Ta substituting for Mo in an isolated 2H-MoS2 monolayer biaxially compressed by 2%
functional: rev-vdW-DF2
remark: not checked against measurements
formation energy when neutral (from bcc Ta and bcc Mo): -0.04 eV

Cl on Se's site beside a vacancy of Se across the layer in free-standing monolayer 2H-MoSe2
functional: r2SCAN+rVV10
remark: not checked against measurements
formation energy when neutral (from Cl2 gas and solid Se): 2.85 eV

an adatom of Ni on free-standing monolayer WS2 (2H) under 2% biaxial compression
functional: rev-vdW-DF2
remark: not checked against measurements
formation energy when neutral (from fcc Ni): 1.78 eV

V_N–Mg_B pair in isolated 1L h-BN
functional: r2SCAN+rVV10
remark: depends on the cell's size; a lower bound, as the guest's own compounds aren't counted; not checked against measurements
formation energy when neutral (B-rich, with Mg from hcp Mg): 5.39 eV
formation energy when neutral (N-rich, with Mg from hcp Mg): 5.39 eV

Se-site Al in free-standing 1T-PtSe2 single layer
functional: rev-vdW-DF2
remark: depends on the cell's size; a lower bound, as the guest's own compounds aren't counted; not checked against measurements
formation energy when neutral (Pt-rich, with Al from fcc Al): 0.34 eV
formation energy when neutral (Se-rich, with Al from fcc Al): 0.78 eV

free-standing pentagonal PdSe2 ML with Sb on one Se site
functional: hybrid DFT (HSE06)
remark: a hybrid suits the metal reservoir poorly; not checked against measurements
formation energy when neutral (from solid Sb and solid Se): 0.91 eV